When C on Si's site next to Sn on Si's site in α-quartz SiO2 [P3221] (charge 0, C1 symmetry, local vibrational mode: the highest of 5, in a phonon gap) is calculated with RPBE at r2SCAN's lattice (remark: its lab check passed, but had no case like this; the structure may be metastable in r2SCAN), the ω_harm is 971 cm-1.
When the band of the antisymmetric deformation of SiH3 bonded to Ge (2 modes per cell) at the reacting site before the step SiH3* → SiH* + H2(g) (at two bonded surface atoms (Ge-SiH3 and Ge-H)) on Si(110) surface with all other sites capped by H (1.3 nm² surface cell) is calculated with r2SCAN+rVV10, the intensity-weighted average harmonic wavenumber is 939 cm-1 and the harmonic frequency with H replaced by D is 673 cm-1.